Al3Cu2Ru (No. 123)
functional: PET-OMat-S (machine-learned potential)
elastic constant C44: 94.67 GPa
Poisson's ratio νH in the Hill approximation: 0.278
speed of sound (longitudinal, polycrystalline): 6.076 km/s
shear sound speed (polycrystalline): 3.371 km/s
Debye temperature from elastic constants: 470.4 K

PbAuLa (No. 186)
functional: HSE06
elastic constant C44: 45.85 GPa
Poisson's ratio νH in the Hill approximation: 0.263
speed of sound (longitudinal, polycrystalline): 3.275 km/s
shear sound speed (polycrystalline): 1.856 km/s
Debye temperature from elastic constants: 204.5 K

Hf2VMoGa2 (P-4m2)
functional: PET-OMat-S (machine-learned potential)
elastic constant C44: 82.08 GPa
Poisson's ratio νH in the Hill approximation: 0.343

MgLi2SnSe4 (I-4)
functional: PET-OMAD-S (machine-learned potential)
elastic constant C44: 18.03 GPa
highest Γ-point phonon frequency of the simulation cell: 348.4 cm^-1
Poisson's ratio νH in the Hill approximation: 0.330
speed of sound (longitudinal, polycrystalline): 3.501 km/s
shear sound speed (polycrystalline): 1.764 km/s
Debye temperature from elastic constants: 200.3 K

Hg4STe3 (P3m1)
functional: PBEsol
elastic constant C44: 11.24 GPa
Poisson's ratio νH in the Hill approximation: 0.366
speed of sound (longitudinal, polycrystalline): 2.794 km/s
shear sound speed (polycrystalline): 1.286 km/s
Debye temperature from elastic constants: 135.6 K

InGa2P2As (I-4m2)
functional: GFN1-xTB (tight binding)
elastic constant C44: 42.77 GPa
Poisson's ratio νH in the Hill approximation: 0.294
HV (empirical estimate): 5.008 GPa
speed of sound (longitudinal, polycrystalline): 4.987 km/s
shear sound speed (polycrystalline): 2.691 km/s
Debye temperature from elastic constants: 311.6 K

CdRbP (No. 187)
functional: PET-OMAD-S (machine-learned potential)
elastic constant C44: 10.57 GPa
Poisson's ratio νH in the Hill approximation: 0.253
speed of sound (longitudinal, polycrystalline): 3.527 km/s
shear sound speed (polycrystalline): 2.029 km/s
Debye temperature from elastic constants: 217.0 K

Hg6S4SeTe (No. 156)
functional: PBEsol
elastic constant C44: 11.75 GPa
Poisson's ratio νH in the Hill approximation: 0.378
speed of sound (longitudinal, polycrystalline): 3.061 km/s
shear sound speed (polycrystalline): 1.357 km/s
Debye temperature from elastic constants: 151.3 K

Sn2ZrS6 (No. 148)
functional: LDA
elastic constant C44: 11.58 GPa
Poisson's ratio νH in the Hill approximation: 0.269

ZnPdPtSc (No. 119)
functional: PET-OMat-S (machine-learned potential)
elastic constant C44: 65.33 GPa
Poisson's ratio νH in the Hill approximation: 0.344
speed of sound (longitudinal, polycrystalline): 4.301 km/s
shear sound speed (polycrystalline): 2.095 km/s
Debye temperature from elastic constants: 277.6 K

SnBi2CaO6 (No. 146)
functional: MACE-MPA-0 (machine-learned potential)
elastic constant C44: 29.11 GPa
Poisson's ratio νH in the Hill approximation: 0.364
speed of sound (longitudinal, polycrystalline): 3.851 km/s
shear sound speed (polycrystalline): 1.783 km/s
Debye temperature from elastic constants: 240.8 K

Nb3CoAl3Ga2 (P-62m)
functional: MACE-MPA-0 (machine-learned potential)
elastic constant C44: 120.4 GPa
Poisson's ratio νH in the Hill approximation: 0.312
speed of sound (longitudinal, polycrystalline): 6.239 km/s
shear sound speed (polycrystalline): 3.263 km/s
Debye temperature from elastic constants: 438.3 K

Hg2CdSeTe2 (No. 156)
functional: Stillinger-Weber (force field)
elastic constant C44: 15.69 GPa
Poisson's ratio νH in the Hill approximation: 0.329
speed of sound (longitudinal, polycrystalline): 3.048 km/s
shear sound speed (polycrystalline): 1.539 km/s
Debye temperature from elastic constants: 162.1 K

Hg4SSe2Te (R3m)
functional: PBEsol
elastic constant C44: 11.99 GPa
Poisson's ratio νH in the Hill approximation: 0.372
speed of sound (longitudinal, polycrystalline): 2.931 km/s
shear sound speed (polycrystalline): 1.324 km/s
Debye temperature from elastic constants: 144.2 K

TlRb4Br5 (No. 79)
functional: PBEsol
elastic constant C44: 3.75 GPa
highest Γ-point phonon frequency of the simulation cell: 94.96 cm^-1
Poisson's ratio νH in the Hill approximation: 0.300
speed of sound (longitudinal, polycrystalline): 2.465 km/s
shear sound speed (polycrystalline): 1.318 km/s
Debye temperature from elastic constants: 129.2 K

SrAg2S2 (P-3m1)
functional: PET-OMAD-S (machine-learned potential)
elastic constant C44: 22.20 GPa
Poisson's ratio νH in the Hill approximation: 0.328
speed of sound (longitudinal, polycrystalline): 4.090 km/s
shear sound speed (polycrystalline): 2.070 km/s
Debye temperature from elastic constants: 249.4 K

AuCaSrP (No. 216)
functional: BEEF-vdW
elastic constant C44: 12.55 GPa
Poisson's ratio νH in the Hill approximation: 0.288
speed of sound (longitudinal, polycrystalline): 3.594 km/s
shear sound speed (polycrystalline): 1.959 km/s
Debye temperature from elastic constants: 220.9 K

MoNbCSn (No. 164)
functional: PET-MAD-S 1.6 (machine-learned potential)
elastic constant C44: 84.29 GPa
Poisson's ratio νH in the Hill approximation: 0.282
speed of sound (longitudinal, polycrystalline): 5.332 km/s
shear sound speed (polycrystalline): 2.939 km/s
Debye temperature from elastic constants: 392.7 K

Ti2CuAl9 (P-3m1)
functional: EAM (force field)
elastic constant C44: 26.09 GPa
Poisson's ratio νH in the Hill approximation: 0.319
speed of sound (longitudinal, polycrystalline): 5.700 km/s
shear sound speed (polycrystalline): 2.938 km/s
Debye temperature from elastic constants: 384.7 K

Pt6ZrSi4 (No. 187)
functional: MACE-MPA-0 (machine-learned potential)
elastic constant C44: 44.18 GPa
Poisson's ratio νH in the Hill approximation: 0.407
speed of sound (longitudinal, polycrystalline): 4.263 km/s
shear sound speed (polycrystalline): 1.684 km/s
Debye temperature from elastic constants: 228.1 K

Zn4Cd3Se7 (No. 146)
functional: PET-OMat-S (machine-learned potential)
elastic constant C44: 18.67 GPa
Poisson's ratio νH in the Hill approximation: 0.313
speed of sound (longitudinal, polycrystalline): 3.874 km/s
shear sound speed (polycrystalline): 2.021 km/s
Debye temperature from elastic constants: 226.8 K

AuPt2Mo (No. 123)
functional: SevenNet-l3i5 (machine-learned potential)
elastic constant C44: 42.31 GPa
Poisson's ratio νH in the Hill approximation: 0.358
speed of sound (longitudinal, polycrystalline): 3.580 km/s
shear sound speed (polycrystalline): 1.684 km/s
Debye temperature from elastic constants: 222.9 K

MgGeO3 (No. 155)
functional: PET-OMAD-S (machine-learned potential)
elastic constant C44: 94.93 GPa
Poisson's ratio νH in the Hill approximation: 0.273
speed of sound (longitudinal, polycrystalline): 7.899 km/s
shear sound speed (polycrystalline): 4.413 km/s
Debye temperature from elastic constants: 685.9 K
measured: MgGeO3 (ilmenite structure, R-3): longitudinal speed of sound 7.97 km/s (polycrystal), transverse speed of sound 4.21 km/s (polycrystal)

AlHfZr6 (No. 187)
functional: MACE-MPA-0 (machine-learned potential)
elastic constant C44: 38.60 GPa
Poisson's ratio νH in the Hill approximation: 0.349
speed of sound (longitudinal, polycrystalline): 4.538 km/s
shear sound speed (polycrystalline): 2.185 km/s
Debye temperature from elastic constants: 260.6 K

LuLaCa2 (No. 99)
functional: HSE06
elastic constant C44: 16.33 GPa
Poisson's ratio νH in the Hill approximation: 0.270
speed of sound (longitudinal, polycrystalline): 3.059 km/s
shear sound speed (polycrystalline): 1.716 km/s
Debye temperature from elastic constants: 167.4 K

Al3InP2Sb2 (No. 115)
functional: PET-OMat-S (machine-learned potential)
elastic constant C44: 41.43 GPa
Poisson's ratio νH in the Hill approximation: 0.266
HV (empirical estimate): 4.828 GPa
speed of sound (longitudinal, polycrystalline): 5.073 km/s
shear sound speed (polycrystalline): 2.863 km/s
Debye temperature from elastic constants: 317.3 K

Al4P2AsSb (No. 115)
functional: PET-OMat-S (machine-learned potential)
elastic constant C44: 47.44 GPa
Poisson's ratio νH in the Hill approximation: 0.266
HV (empirical estimate): 5.692 GPa
speed of sound (longitudinal, polycrystalline): 6.061 km/s
shear sound speed (polycrystalline): 3.422 km/s
Debye temperature from elastic constants: 394.9 K

Lu2MgN (No. 194)
functional: PET-OMat-S (machine-learned potential)
elastic constant C44: 18.40 GPa
Poisson's ratio νH in the Hill approximation: 0.280
speed of sound (longitudinal, polycrystalline): 3.632 km/s
shear sound speed (polycrystalline): 2.007 km/s
Debye temperature from elastic constants: 244.0 K

P2Se3 (No. 164)
functional: MACE-MPA-0+D3(BJ) (machine-learned potential)
elastic constant C44: 16.64 GPa
Poisson's ratio νH in the Hill approximation: 0.316

InCoPt2 (No. 123)
functional: PET-OMat-S (machine-learned potential)
elastic constant C44: 68.85 GPa
Poisson's ratio νH in the Hill approximation: 0.346
speed of sound (longitudinal, polycrystalline): 3.974 km/s
shear sound speed (polycrystalline): 1.929 km/s
Debye temperature from elastic constants: 257.9 K

ScAuCo4 (F-43m)
functional: PBEsol
elastic constant C44: 82.52 GPa
highest spin moment of any atom: 1.522 μ_B
Poisson's ratio νH in the Hill approximation: 0.320
speed of sound (longitudinal, polycrystalline): 5.285 km/s
shear sound speed (polycrystalline): 2.722 km/s
Debye temperature from elastic constants: 387.7 K

BeHgMg2Se4 (R3m)
functional: MACE-MPA-0 (machine-learned potential)
elastic constant C44: 13.12 GPa
Poisson's ratio νH in the Hill approximation: 0.349
speed of sound (longitudinal, polycrystalline): 3.935 km/s
shear sound speed (polycrystalline): 1.893 km/s
Debye temperature from elastic constants: 215.4 K